{"compound": "Cd4S3Se", "space_group": "P3m1", "method": "LDA", "atomic volume [Å³/atom]": 25.2}
{"compound": "TaNbB2", "space_group": "Amm2", "system": "[100] axis strained uniaxially by +3%", "method": "r²SCAN+rVV10", "density of states within about 0.2 eV of the Fermi energy [states/eV per atom]": 0.200}